{"compound": "MgN4Si2Zn", "space_group": "Pc, No. 7", "method": "DFT (r2SCAN)", "compression modulus [GPa]": 200}